Compound	Case	Theory	Remark	Binding energy Eb of the arsenic 3d5/2 level with respect to the vacuum level of the surface without adsorbates (calibrated to one measured line) [eV]
bare GaAs(110) surface	surface As atom (bonded to 3 Ga, and to Mg of the adsorbate; 0.2 Å below the adsorbate-free surface's top heavy atom) beside intact adsorbed MgCp2, coverage = 0.74/nm2	PBEsol ΔSCF on r2SCAN+rVV10 geometries	its lab check passed, but had no case like this; partly dissociated, with a bond stretched by over 18%; its calibration, in a metal, may not carry over	45.60